Simulation summary

We ran r2SCAN+rVV10 on C21H48N3NaZn (space group P1) and found that its 1s orbital population per H atom (occupied states) is 0.7 and its centre of gravity of the occupied H 1s states with respect to the top of the valence band is -6.16 eV.
We ran r²SCAN on Ti2FeAl (space group P4/mmm, No. 123) and found that its 3d orbital population per Ti atom (occupied states) is 3.0, its barycentre of the filled part of the Ti 3d band referenced to the Fermi energy is -2.02 eV, its 3d orbital population per Fe atom (occupied states) is 6.8, its barycentre of the filled part of the Fe 3d band referenced to the Fermi energy is -2.27 eV, its 3p orbital population per Al atom (occupied states) is 2.6 and its barycentre of the filled part of the Al 3p band referenced to the Fermi energy is -3.03 eV.
When Sc3NbPd12 (space group P4/mmm, No. 123) is calculated with r²SCAN, the 3d orbital population per Sc atom (occupied states) is 1.7, the barycentre of the filled part of the Sc 3d band referenced to the Fermi energy is -2.62 eV, the 4d orbital population per Nb atom (occupied states) is 4.0, the barycentre of the filled part of the Nb 4d band referenced to the Fermi energy is -3.30 eV, the 4d orbital population per Pd atom (occupied states) is 9.3 and the barycentre of the filled part of the Pd 4d band referenced to the Fermi energy is -2.97 eV.
When Ba2Rh2Ga3 (space group P2_1/c, No. 14) is calculated with r²SCAN, the 5p orbital population per Ba atom (occupied states) is 5.9, the barycentre of the filled part of the Ba 5p band referenced to the Fermi energy is -13.98 eV, the 4d orbital population per Rh atom (occupied states) is 8.5, the barycentre of the filled part of the Rh 4d band referenced to the Fermi energy is -2.51 eV, the 4s orbital population per Ga atom (occupied states) is 1.4 and the barycentre of the filled part of the Ga 4s band referenced to the Fermi energy is -6.26 eV.
When Cu2Sn (space group Fd-3m, No. 227) is calculated with r²SCAN, the 3d orbital population per Cu atom (occupied states) is 9.8, the barycentre of the filled part of the Cu 3d band referenced to the Fermi energy is -3.26 eV, the 5s orbital population per Sn atom (occupied states) is 1.6, the barycentre of the filled part of the Sn 5s band referenced to the Fermi energy is -7.09 eV, the 5p orbital population per Sn atom (occupied states) is 2.8 and the barycentre of the filled part of the Sn 5p band referenced to the Fermi energy is -4.36 eV.
We ran r2SCAN+rVV10 on (NH4)2HAsO4 (space group P2_1/c, No. 14) and found that its 2p orbital population per N atom (occupied states) is 4.3, its centre of gravity of the occupied N 2p states with respect to the top of the valence band is -6.28 eV, its 1s orbital population per H atom (occupied states) is 0.4, its centre of gravity of the occupied H 1s states with respect to the top of the valence band is -6.48 eV, its 4s orbital population per As atom (occupied states) is 0.5 and its centre of gravity of the occupied As 4s states with respect to the top of the valence band is -7.96 eV.
We ran r²SCAN on BaTeO3 (space group Pnma) and found that its 2p orbital population per O atom (occupied states) is 5.1 and its centre of gravity of the occupied O 2p states with respect to the top of the valence band is -2.25 eV.
We ran r²SCAN on Sr3Mg4Pt4 (space group Immm, No. 71) and found that its 5d orbital population per Pt atom (occupied states) is 9.5 and its barycentre of the filled part of the Pt 5d band referenced to the Fermi energy is -3.00 eV.
When Sc3Fe4Ge2Si2 (space group Immm) is calculated with r²SCAN, the 3d orbital population per Sc atom (occupied states) is 1.9, the barycentre of the filled part of the Sc 3d band referenced to the Fermi energy is -2.16 eV, the 3d orbital population per Fe atom (occupied states) is 6.8, the barycentre of the filled part of the Fe 3d band referenced to the Fermi energy is -2.63 eV, the 4s orbital population per Ge atom (occupied states) is 1.4 and the barycentre of the filled part of the Ge 4s band referenced to the Fermi energy is -9.00 eV.
When Hf2Cu2Zn15 (space group R-3m, No. 166) is calculated with r²SCAN, the 5d orbital population per Hf atom (occupied states) is 3.8, the barycentre of the filled part of the Hf 5d band referenced to the Fermi energy is -2.06 eV, the 3d orbital population per Cu atom (occupied states) is 9.8, the barycentre of the filled part of the Cu 3d band referenced to the Fermi energy is -3.14 eV, the 3d orbital population per Zn atom (occupied states) is 10 and the barycentre of the filled part of the Zn 3d band referenced to the Fermi energy is -7.91 eV.
We ran r²SCAN on Sr2ZnSbO6 (space group P2_1/c, No. 14) and found that its 2p orbital population per O atom (occupied states) is 5.2 and its barycentre of the filled part of the O 2p band referenced to the Fermi energy is -1.85 eV.
When NaTl3Np2S6 (space group C2/m) is calculated with r2SCAN+rVV10, the 3p orbital population per S atom (occupied states) is 4.5 and the centre of gravity of the occupied S 3p states with respect to the top of the valence band is -2.32 eV.
We ran r2SCAN+rVV10 on C17H17BrO5 (space group P2_1, No. 4) and found that its 2p orbital population per C atom (occupied states) is 2.7, its centre of gravity of the occupied C 2p states with respect to the top of the valence band is -4.82 eV, its 1s orbital population per H atom (occupied states) is 0.7, its centre of gravity of the occupied H 1s states with respect to the top of the valence band is -5.14 eV, its 2p orbital population per O atom (occupied states) is 4.5 and its centre of gravity of the occupied O 2p states with respect to the top of the valence band is -3.79 eV.
When Ca2MnPuO6 (space group R-3) is calculated with r2SCAN+U, the 3d orbital population per Mn atom (occupied states) is 4.8, the centre of gravity of the occupied Mn 3d states with respect to the top of the valence band is -4.48 eV, the 6d orbital population per Pu atom (occupied states) is 1.5, the centre of gravity of the occupied Pu 6d states with respect to the top of the valence band is -3.82 eV, the 5f orbital population per Pu atom (occupied states) is 4.8 and the centre of gravity of the occupied Pu 5f states with respect to the top of the valence band is -1.39 eV.
We ran r2SCAN+rVV10 on AuInZrTe3 (space group P21/m) and found that its 5d orbital population per Au atom (occupied states) is 9.6, its centre of gravity of the occupied Au 5d states with respect to the top of the valence band is -5.05 eV, its 5s orbital population per In atom (occupied states) is 1.8, its centre of gravity of the occupied In 5s states with respect to the top of the valence band is -4.07 eV, its 5p orbital population per In atom (occupied states) is 1.2 and its 4d orbital population per Zr atom (occupied states) is 2.9.
When Rb2LaAtO6 (space group R-3m, No. 166) is calculated with r²SCAN, the 6p orbital population per At atom (occupied states) is 1.5, the centre of gravity of the occupied At 6p states with respect to the top of the valence band is -5.12 eV, the 2p orbital population per O atom (occupied states) is 4.9 and the centre of gravity of the occupied O 2p states with respect to the top of the valence band is -1.73 eV.